Simulation summary

Within PBEsol, rock-salt AlAs [Fm-3m] is found to have a DOS near EF (about ±0.4 eV) of 0.374 states/eV per atom and an energy difference ΔE with respect to the zincblende phase of 201.4 meV atom⁻¹.

CuMgSe2 [P-6m2] was studied in PBE+D3(BJ), where its DOS near EF (about ±0.4 eV) equals 0.455 states/eV per atom.

TaMo [Pm-3m] was studied in r2SCAN (remark: doubtful: the average over energy may be far from the value at the Fermi level itself, and can even change the other way), where its DOS near EF (about ±0.4 eV) equals 0.761 states/eV per atom.

ω-WB2 was studied in PBEsol, where its DOS near EF (about ±0.4 eV) equals 0.272 states/eV per atom.

Within LDA, ordered NiGe0.125Si0.875 [Pm] (-1.5% isotropic strain within the (100) plane) is found to have a DOS near EF (about ±0.4 eV) of 0.270 states/eV per atom.

pyrite CuS2 was studied in r2SCAN, where its DOS near EF (about ±0.4 eV) equals 0.498 states/eV per atom.

Within BLYP, Mg14AlSb [P-6m2] (-1.2% isotropic strain within the (10-10) plane) is found to have a DOS near EF (about ±0.4 eV) of 0.388 states/eV per atom and an average in-plane normal stress (+ tensile, − compressive) of -0.654 GPa.

Within r2SCAN, Pd3Cd7 [Im-3m] is found to have a DOS near EF (about ±0.4 eV) of 0.370 states/eV per atom.

RhPtO4 [Pmmm] (+2.4% isotropic strain within the (001) plane) was studied in PBEsol, where its DOS near EF (about ±0.4 eV) equals 0.637 states/eV per atom.

Within PBE, WNbAl10 [P312] (remark: doubtful) is found to have a DOS near EF (about ±0.4 eV) of 0.293 states/eV per atom.

TiWN2 [P-6m2] was studied in WC, where its DOS near EF (about ±0.4 eV) equals 0.550 states/eV per atom.

Within r2SCAN+D4, B2NAs [Pm] ([001], [010] shear strain component = +1.5%) is found to have a DOS near EF (about ±0.4 eV) of 0.111 states/eV per atom.

Within r2SCAN, Ba2LaCu3O7 [Pmmm] (+0.8% biaxial strain in the (001) plane) (remark: doubtful) is found to have a DOS near EF (about ±0.4 eV) of 0.296 states/eV per atom.

HfTaSi2 [Pmm2] (P = 2.5 GPa) was studied in revPBE, where its DOS near EF (about ±0.4 eV) equals 0.456 states/eV per atom.

Within WC, Co3NiSi8 [C2/m] is found to have a DOS near EF (about ±0.4 eV) of 0.266 states/eV per atom.

PtNi7Si8 [Cm] (+3% strain along [010], no Poisson relaxation) was studied in PBE, where its DOS near EF (about ±0.4 eV) equals 0.306 states/eV per atom and its applied uniaxial stress (σ > 0 for tension) equals 6.064 GPa.